Computed values

According to r²SCAN+rVV10, a free-standing (101) film of 8 cation layers cut from non-polar orthorhombic (Pbcn) ZrO2 (indexed on a 5.0 × 5.6 × 5.2 Å cell, with 3 H2O taken up on each face per 41 Å² cell) (remark: not checked against measurements; the Pbcn crystal isn't quite a minimum) has an effective coordination number (ECoN) of cation layer 1, counted from the surface (average of the two surfaces) of 5.9, an effective coordination number (ECoN) of cation layer 2, counted from the surface (average of the two surfaces) of 6.0, an effective coordination number (ECoN) of cation layer 3, counted from the surface (average of the two surfaces) of 5.6 and an effective coordination number (ECoN) of cation layer 4, counted from the surface (average of the two surfaces) of 5.7.

At the r²SCAN+rVV10 level, a freestanding HfO$_2$ membrane with (111) faces and 5 cation layers, derived from the monoclinic P21/c polymorph (with 3 HCl taken up on each face per 49 Å² cell) (remark: not checked against measurements; sensitive to the arrangement of H) shows an effective coordination number in cation layer 1, counted from the surface with the higher vacuum level of 6.5, an effective coordination number in cation layer 2, counted from the surface with the higher vacuum level of 6.7, an effective coordination number in cation layer 3, counted from the surface with the higher vacuum level of 6.8, an effective coordination number in cation layer 4, counted from the surface with the higher vacuum level of 6.7 and an effective coordination number in cation layer 5, counted from the surface with the higher vacuum level of 6.6.

At the r²SCAN+rVV10 level, a freestanding Hf$_{0.5}$Zr$_{0.5}$O$_2$ membrane with (111) faces and 5 cation layers, derived from the monoclinic P21/c polymorph (Hf and Zr in alternate planes, at +1.5% biaxial strain, bare) (remark: not checked against measurements) shows an effective coordination number (ECoN) of cation layer 1, counted from the surface (average of the two surfaces) of 5.45, an effective coordination number (ECoN) of cation layer 2, counted from the surface (average of the two surfaces) of 6.7 and an effective coordination number (ECoN) of cation layer 3, counted from the surface (average of the two surfaces) of 6.7.